{"compound": "reaction Ta(HN(CH3)2)(N(CH3)2)3(NH)* → Ta(N(CH3)2)3(NH)* + HN(CH3)2* on N-terminated ε-TaN(10-11)", "method": "rev-vdW-DF2", "Ta-N distance in the transition state (breaking bond) [Å]": 3.01, "magnitude of the transition state's imaginary frequency (rigid slab) [cm-1]": 53, "net Bader charge on the adsorbate in the transition state [e]": -0.37, "zero-point correction to the forward barrier [eV]": -0.04}